r²SCAN run on TlLuS2 [R-3m] finished: bandgap pressure coefficient αP = -16.2 meV/GPa, computed dE_g/d ln V = 0.85 eV, bulk modulus = 52.3 GPa
r²SCAN run on CaRhSn2 [Cmcm] finished: ωp = 4.14 eV, RMS Fermi velocity = 6.46 ×10⁵ m/s, interconnect figure of merit ρλ = 19.6 ×10⁻¹⁶ Ω m², smallest intraband plasma frequency = 3.63 eV, maximum plasma frequency = 4.82 eV, ρ × λ (best axis) = 14.9 ×10⁻¹⁶ Ω m²
r²SCAN run on Ni₄La₂Ge₃P [P4̄m2] finished: mean atomic volume = 16.7 Å3/atom
r²SCAN run on HfScAgS₄ [Imma] finished: Pugh's ductility index (B/G) = 2.88, compressional wave velocity = 4.74 km/s, vt = 2.31 km/s, mean acoustic wave velocity = 2.59 km/s, Debye temperature = 276 K, minimum lattice thermal conductivity = 0.67 W/mK
r²SCAN run on Co₂U₃Ge₇ [Cmmm] finished: total magnetic moment per atom = 0.00 μ_B/atom
r²SCAN run on Pd₄MnMg₂Sb [R3̄m] finished: mean net atomic charge of Mg from Bader analysis = 1.61 e, mean net atomic charge of Mn from Bader analysis = 0.77 e, mean net atomic charge of Pd from Bader analysis = -1.01 e, mean net atomic charge of Sb from Bader analysis = 0.04 e
r²SCAN run on Ag₂PO₄ [I4/mmm] finished: density of states at the Fermi level = 0.38 per eV per atom
r²SCAN run on MnMg₇ [P6̄m2] finished: shear modulus = 27.9 GPa, tensile modulus = 68.6 GPa, Poisson's coefficient ν = 0.23, theoretical density = 2.18 g/cm3, bulk modulus = 42.2 GPa, AU = 0.10